Computed values

In the lab, undoped Ag2O (Pn-3m) shows a band gap of 1.2 eV (approximate value). Within r2SCAN, a neutral vacancy on the silver sublattice (V(Ag)) in cubic silver oxide (periodic cell with 24 atoms) is found to have a calculated widest DOS gap near the Fermi level E_F of 0.436 eV and a calculated energy separation between the highest filled and lowest empty states of 0.000 eV.